Computed values

SiO2 (amorphous, dried, strained and exposed Si, free OH: 1.4/nm²), N atom (in C9H17N2Zr; bonded to 2 C and Zr; N-C 1.44 to 1.46 Å, N-Zr 2.05 Å) of reacted ZrCp(NMe2)3 (split into C9H17N2Zr (on O) and C2H6N (on Si)), coverage 0.69 per nm²
functional: r2SCAN ΔSCF on r2SCAN+rVV10 geometries
remark: not checked against measurements; one small patch, and a learned potential made the glass; the surface is metastable, as it has a lower form; other products may be lower
core-level N 1s binding-energy shift (relative to N bonded to 2 C and Zr in gaseous ZrCp(NMe2)3): 0.30 eV
initial-state part of the N 1s shift (relative to N bonded to 2 C and Zr in gaseous ZrCp(NMe2)3): 0.87 eV
final-state (screening) part of the N 1s shift (relative to N bonded to 2 C and Zr in gaseous ZrCp(NMe2)3): -0.57 eV